First-principles data

Within DFT (r2SCAN), the (001) surface of Pd4Se (space group P-421c) (11.3 Å film) is found to have a ⟨dNN⟩ of 2.457 Å, a film thickness measured between the outermost atomic centers of 9.852 Å and a shortest nearest-neighbor distance of 2.425 Å.
Within DFT (PBEsol), a (1 0 0)-oriented orthorhombic ScTaB₂ surface (space group No. 31) (slab thickness = 9.4 Å) is found to have a ⟨dNN⟩ of 2.070 Å, a film thickness measured between the outermost atomic centers of 8.269 Å and a shortest nearest-neighbor distance of 1.737 Å.
The (010) surface of orthorhombic ZnSiN2 (space group Pna21) (9.4 Å film) was studied in DFT (PBEsol), where its ⟨dNN⟩ equals 1.777 Å, its film thickness measured between the outermost atomic centers equals 8.241 Å and its shortest nearest-neighbor distance equals 1.653 Å.
Within rev-vdW-DF2, a sheet of SnBiSbS4 (space group R3m) (1 layer) is found to have a ⟨dNN⟩ of 2.784 Å, a thickness between the outermost atoms of 10.02 Å and a cell parameter a of 3.996 Å.
A 2D slab of trigonal In₂SeS (space group No. 156) (4L) was studied in PBE+D3(BJ), where its ⟨dNN⟩ equals 2.593 Å, its thickness between the outermost atoms equals 29.80 Å and its average layer-to-layer distance equals 8.177 Å.
Within DFT (PBE), a (0001)-oriented hexagonal tripotassium phosphide surface (space group No. 194) (slab thickness = 20.3 Å) is found to have a ⟨dNN⟩ of 3.342 Å, a film thickness measured between the outermost atomic centers of 18.70 Å and a shortest nearest-neighbor distance of 3.312 Å.
Within rVV10, a 2D slab of trigonal Sc₂Ge₂Se₅ (space group No. 164) (2L) is found to have a ⟨dNN⟩ of 2.755 Å, a thickness between the outermost atoms of 29.06 Å and an average layer-to-layer distance of 16.08 Å.
Within r²SCAN+D3(BJ), a sheet of 2H-WSSe (space group P63mc) (2 layers) is found to have a ⟨dNN⟩ of 2.449 Å, a thickness between the outermost atoms of 9.619 Å and an average layer-to-layer distance of 6.393 Å.
Within PBE+D3(BJ), a 2D slab of 4H-stannic sulfide (5L) is found to have a ⟨dNN⟩ of 2.582 Å, a thickness between the outermost atoms of 26.33 Å and an average layer-to-layer distance of 5.841 Å.
Within DFT (PBEsol), a (1 1 0)-oriented beta-lutetium disilicate surface (slab thickness = 5.3 Å) is found to have a ⟨dNN⟩ of 1.734 Å, a film thickness measured between the outermost atomic centers of 4.125 Å and a shortest nearest-neighbor distance of 1.630 Å.
a (0 1 0)-oriented orthorhombic TaWGeSi₃ surface (space group No. 38) (slab thickness = 9.2 Å) was studied in DFT (PBEsol), where its ⟨dNN⟩ equals 2.586 Å, its film thickness measured between the outermost atomic centers equals 7.460 Å and its shortest nearest-neighbor distance equals 2.481 Å.
Within PBE+D3(BJ), a 2D slab of 3R-niobium(IV) sulfide (2L) is found to have a ⟨dNN⟩ of 2.468 Å, a thickness between the outermost atoms of 9.075 Å and an average layer-to-layer distance of 5.937 Å.
Within DFT (PBE), a (101̄1)-oriented rhombohedral rubidium(I) oxide surface (space group No. 166) (slab thickness = 18.2 Å) is found to have a ⟨dNN⟩ of 2.744 Å, a film thickness measured between the outermost atomic centers of 16.87 Å and a shortest nearest-neighbor distance of 2.669 Å.
Within PBE+D3(BJ), a 2D slab of monoclinic silver tetrachloroaluminate (space group No. 12) (4L) is found to have a ⟨dNN⟩ of 2.390 Å, a thickness between the outermost atoms of 19.77 Å and an average layer-to-layer distance of 5.670 Å.
Within rev-vdW-DF2, a 2D slab of monoclinic CdSnI₃Br (space group No. 8) (2L) is found to have a ⟨dNN⟩ of 2.965 Å, a thickness between the outermost atoms of 10.61 Å and an average layer-to-layer distance of 6.862 Å.
Within DFT (PBEsol), a (1 0 1)-oriented tetragonal Cu₂TlSe₂ surface (space group No. 139) (slab thickness = 3.7 Å) is found to have a ⟨dNN⟩ of 2.461 Å, a film thickness measured between the outermost atomic centers of 2.523 Å and a shortest nearest-neighbor distance of 2.283 Å.
A (112̄0)-oriented slab of germanium(II) telluride (thickness ≈ 13 Å, Sn substituted for the outermost Ge) was studied in DFT (PBE), where its ⟨dNN⟩ equals 2.880 Å, its thickness between the outermost atoms equals 10.95 Å and its nearest-neighbor distance between a substituted site and the rest of the film equals 2.960 Å.
a (112̄0)-oriented rhombohedral V₂CO surface (space group No. 166) (slab thickness = 8.8 Å) was studied in DFT (PBEsol), where its ⟨dNN⟩ equals 1.973 Å, its film thickness measured between the outermost atomic centers equals 7.620 Å and its shortest nearest-neighbor distance equals 1.944 Å.
Within DFT (PBEsol), a (1 0 0)-oriented monoclinic Pb₅Se₃Te₂ surface (space group No. 12) (slab thickness = 12.7 Å) is found to have a ⟨dNN⟩ of 2.900 Å, a film thickness measured between the outermost atomic centers of 11.18 Å and a shortest nearest-neighbor distance of 2.790 Å.
Within PBE+D3(BJ), a 2D slab of monoclinic Sn₅S₃Se₇ (space group No. 8) (1 ML) is found to have a ⟨dNN⟩ of 2.659 Å, a thickness between the outermost atoms of 3.505 Å, a cell parameter a of 3.788 Å and a b-axis lattice constant of 32.61 Å.
Within DFT (PBE), a (0 1 0)-oriented monoclinic PtPd₂Hg surface (space group No. 12) (slab thickness = 7.3 Å) is found to have a ⟨dNN⟩ of 2.725 Å, a film thickness measured between the outermost atomic centers of 6.231 Å and a shortest nearest-neighbor distance of 2.640 Å.
A 2D slab of monoclinic TiSnS₃Se (space group No. 6) (2L) was studied in PBE+D3(BJ), where its ⟨dNN⟩ equals 2.490 Å, its thickness between the outermost atoms equals 8.901 Å and its average layer-to-layer distance equals 5.805 Å.
Within DFT (PBEsol), a (112̄0)-oriented rhombohedral CdSiN₂ surface (space group No. 160) (slab thickness = 9.4 Å) is found to have a ⟨dNN⟩ of 1.818 Å, a film thickness measured between the outermost atomic centers of 8.896 Å and a shortest nearest-neighbor distance of 1.645 Å.
A 2D slab of orthorhombic chromium(III) oxide chloride (space group No. 59) (2L) was studied in r²SCAN+rVV10, where its ⟨dNN⟩ equals 2.088 Å, its thickness between the outermost atoms equals 12.78 Å and its average layer-to-layer distance equals 7.713 Å.